{"compound": "Na2TiWO6", "space_group": "R3, no. 146", "system": "-0.5% uniaxial strain along [11-20]", "method": "SevenNet-l3i5 (machine-learned potential)", "ΔE vs. the undeformed cell [meV per atom]": 0.158, "applied uniaxial stress (σ > 0 for tension) [GPa]": -0.879}
{"compound": "β-SiC", "system": "+1% uniaxial strain along [001]", "method": "PBE", "ΔE vs. the undeformed cell [meV per atom]": 1.020, "applied uniaxial stress (σ > 0 for tension) [GPa]": 3.229}
{"compound": "Ta7NbC8", "space_group": "C2/m", "system": "+2% biaxial strain in the (001) plane", "method": "PET-OMat-S (machine-learned potential)", "ΔE vs. the undeformed cell [meV per atom]": 14.55, "average of the two in-plane principal stresses (tension taken as positive) [GPa]": 10.28}
{"compound": "CoAgZn2", "space_group": "P4/mmm", "system": "+1% biaxial strain in the (001) plane", "method": "PET-MAD-S 1.6 (machine-learned potential)", "ΔE vs. the undeformed cell [meV per atom]": 0.427, "average of the two in-plane principal stresses (tension taken as positive) [GPa]": 0.491}
{"compound": "Sr3Ca3Au2Hg2", "space_group": "Amm2, no. 38", "system": "+2% biaxial strain in the (001) plane", "method": "PET-OMAD-S (machine-learned potential)", "ΔE vs. the undeformed cell [meV per atom]": 3.779, "average of the two in-plane principal stresses (tension taken as positive) [GPa]": 0.993}
{"compound": "Cd5SSe4", "space_group": "R3m, no. 160", "system": "+1% biaxial strain in the (001) plane", "method": "MACE-MPA-0 (machine-learned potential)", "ΔE vs. the undeformed cell [meV per atom]": 1.281, "average of the two in-plane principal stresses (tension taken as positive) [GPa]": 0.697}
{"compound": "Mg2Cu", "space_group": "P6_222, no. 180", "system": "+1% uniaxial strain along [1-100]", "method": "EAM (force field)", "remark": "doubtful: it relaxed to a cell whose proportions differ from the given one's by over 8%", "ΔE vs. the undeformed cell [meV per atom]": 0.241, "applied uniaxial stress (σ > 0 for tension) [GPa]": 0.397}
{"compound": "K2TaNbO6", "space_group": "Fm-3m, no. 225", "system": "-2.4% biaxial strain in the (001) plane, other dimensions held", "method": "PBE", "ΔE vs. the undeformed cell [meV per atom]": 24.49, "average of the two in-plane principal stresses (tension taken as positive) [GPa]": -13.14}
{"compound": "Te2V2O9", "space_group": "Fdd2, no. 43", "system": "-1.5% biaxial strain in the (001) plane", "method": "PBEsol", "ΔE vs. the undeformed cell [meV per atom]": 1.747, "average of the two in-plane principal stresses (tension taken as positive) [GPa]": -1.158}
{"compound": "Ga2AlP3", "space_group": "P3m1, no. 156", "system": "+2.4% biaxial strain in the (0001) plane", "method": "r2SCAN", "ΔE vs. the undeformed cell [meV per atom]": 14.39, "average of the two in-plane principal stresses (tension taken as positive) [GPa]": 4.532}
{"compound": "AlBN2", "space_group": "P3m1, no. 156", "system": "+2.4% uniaxial strain along [0001]", "method": "PBEsol", "ΔE vs. the undeformed cell [meV per atom]": 8.628, "applied uniaxial stress (σ > 0 for tension) [GPa]": 14.09}
{"compound": "α-cristobalite GeO2", "space_group": "P41212", "system": "+1% uniaxial strain along [110], other dimensions held", "method": "PBEsol", "ΔE vs. the undeformed cell [meV per atom]": -0.011, "applied uniaxial stress (σ > 0 for tension) [GPa]": 0.350}
{"compound": "Ge2SbGaTe5", "space_group": "P3m1, no. 156", "system": "+1.5% biaxial strain in the (0001) plane", "method": "rev-vdW-DF2", "ΔE vs. the undeformed cell [meV per atom]": 2.416, "average of the two in-plane principal stresses (tension taken as positive) [GPa]": 0.932}
{"compound": "Cs2Pb2Cl5Br", "space_group": "Cmmm, no. 65", "system": "+1.5% shear strain between [010] and [100]", "method": "PET-OMat-S (machine-learned potential)", "ΔE vs. the undeformed cell [meV per atom]": 0.089, "shear stress [GPa]": 0.041}
{"compound": "In3Na5O4", "space_group": "Pmm2, no. 25", "system": "-0.5% uniaxial strain along [010]", "method": "revPBE", "ΔE vs. the undeformed cell [meV per atom]": 0.054, "applied uniaxial stress (σ > 0 for tension) [GPa]": -0.189}
{"compound": "Sn2S3Se", "space_group": "P2_1/m, no. 11", "system": "-0.75% biaxial strain in the (001) plane", "method": "PET-OMat-S+D3(BJ) (machine-learned potential)", "ΔE vs. the undeformed cell [meV per atom]": 1.174, "average of the two in-plane principal stresses (tension taken as positive) [GPa]": -1.087}
{"compound": "B4 MgO", "system": "+3% biaxial strain in the (11-20) plane, other dimensions held", "method": "SCAN", "ΔE vs. the undeformed cell [meV per atom]": 16.25, "average of the two in-plane principal stresses (tension taken as positive) [GPa]": 7.512}
{"compound": "WMo2", "space_group": "P-3m1, no. 164", "system": "+2.4% biaxial strain in the (0001) plane", "method": "EAM (force field)", "ΔE vs. the undeformed cell [meV per atom]": 26.92, "average of the two in-plane principal stresses (tension taken as positive) [GPa]": 11.26}
{"compound": "ScGe2SbS5", "space_group": "P3m1", "system": "+2% biaxial strain in the (0001) plane, other dimensions held", "method": "rev-vdW-DF2", "ΔE vs. the undeformed cell [meV per atom]": 6.650, "average of the two in-plane principal stresses (tension taken as positive) [GPa]": 2.532}
{"compound": "Sb6SeTe8", "space_group": "Cm, no. 8", "system": "+1.2% shear strain between [010] and [001]", "method": "PBE+D3(BJ)", "ΔE vs. the undeformed cell [meV per atom]": 0.610, "shear stress [GPa]": 0.516}
{"compound": "In8PAs7", "space_group": "I-42m, no. 121", "system": "+0.75% biaxial strain in the (110) plane", "method": "MACE-MPA-0 (machine-learned potential)", "ΔE vs. the undeformed cell [meV per atom]": 0.986, "average of the two in-plane principal stresses (tension taken as positive) [GPa]": 0.717}
{"compound": "ScBiAl2O6", "space_group": "R3, no. 146", "system": "-0.8% uniaxial strain along [1-100]", "method": "PBE", "ΔE vs. the undeformed cell [meV per atom]": 0.604, "applied uniaxial stress (σ > 0 for tension) [GPa]": -2.066}
{"compound": "MgSn7O8", "space_group": "I4mm, no. 107", "system": "+3.6% shear strain between [100] and [001]", "method": "MACE-MPA-0+D3(BJ) (machine-learned potential)", "ΔE vs. the undeformed cell [meV per atom]": 1.322, "shear stress [GPa]": 0.640}
{"compound": "Pt3S2Se4", "space_group": "P3m1, no. 156", "system": "+1.5% biaxial strain in the (0001) plane, other dimensions held", "method": "PBE+D3(BJ)", "ΔE vs. the undeformed cell [meV per atom]": 6.898, "average of the two in-plane principal stresses (tension taken as positive) [GPa]": 3.708}